DFT results

Compound	Symmetry	Functional	Result
YFe11Al	P4/nmm, No. 129	r2SCAN meta-GGA	magnetic moment 2.24 μB/atom
SrGa2B2O7	Cmcm, No. 63	r2SCAN meta-GGA	shear modulus 39 GPa; elastic modulus (E) 103 GPa
Ta4NbRe5	R-3m, No. 166	r2SCAN meta-GGA	magnetic moment 0.00 μB/atom
Na15MgRh8F48	P312	r2SCAN meta-GGA	formation energy from the elements -2.41 eV/atom